DFT results

LAK on r²SCAN geometries gives Sn-doped SiGe (F-43m, 2.2×10²⁰ cm⁻³, 0.926% of Ge sites substituted) (non-SOC calculation, ordered alloy host at its undoped r2SCAN lattice constants, periodic neutral impurity array) (remark: not checked against measurements) a number of free carriers per dopant in the host's bands of 0.00.
ωB97M-V//ωB97X-D3(BJ) predicts that the gas-phase dissociative ionization e⁻ + ClF2 → ClF⁺ + F + 2 e⁻ (remark: not checked against measurements) has a thermochemical threshold energy at 0 K of 13.25 eV.
ωB97M-V//ωB97X-D3(BJ) gives gas-phase PdO(OH) fragmentation yielding PdO and OH (remark: not checked against measurements) a bond dissociation energy at 0 K of 2.53 eV.
r²SCAN+rVV10 predicts that a gain peak (mostly the Si-H stretch of SiH bonded to three Si) in the infrared difference spectrum (after less before, reacting groups only, field normal to the surface, 20 cm-1 line width) of the step Cl* + H* → HCl(g) (with one atom from each of two neighbouring top atoms that aren't dimerised (SiH-Cl and SiH-H); each site atom also has an outer H) on (2×1) Si(001) with H termination everywhere else (lateral cell size 2.4 nm²) (remark: the product may have lower forms) has a harmonic wavenumber of 2156 cm-1.